Computed values

Formula; Space group; System; Functional; Remark; Result
amorphous In-Zn oxide (In:Zn = 1:3); -; Zn atom (bonded to 4 O at 1.93 to 1.98 Å) (the higher in coupling of 2 such), defect-free, quenched sample 2; r²SCAN; "such values missed their lab check; a learned potential made the glass"; "quadrupole coupling C_Q of ⁶⁷Zn 8.1 MHz; field-gradient asymmetry η 0.39"
amorphous SiO2 with a surface OH density of 4.1 nm⁻²; -; reaction O-H* + WF6 → O-WF5* + HF (first ligand exchange), 1.45 nm² surface cell; r²SCAN+rVV10; "not checked against measurements; one patch of a glass that a learned potential made"; "adsorption energy before reaction (negative if bound) -0.57 eV; reaction energy (from the separated reactants to the separated products) 0.14 eV; reaction energy (from the separated reactants to the separated products, at the best site found) -0.22 eV; reaction energy (from the separated reactants to the adsorbed products, before desorption) -0.40 eV; desorption energy of the gaseous product 0.54 eV"
RhSi; Pnma; C on Si's site; RPBE + defect scattering theory; "not checked against measurements; only the initial slope, as a whole at.% may add far less"; residual resistivity in the dilute limit (averaged over directions) 73.6 μΩ cm per at.%
W(110) (clean surface); -; reaction TaCl5 → TaCl4* + Cl*, lateral cell area 1.13 nm², under 10 Pa of gas; transition-state theory on rev-vdW-DF2//r²SCAN+rVV10; "this method missed its lab check on sticking probabilities; an upper limit; no saddle was found"; log10 of the reaction probability per collision (250 °C) 0.0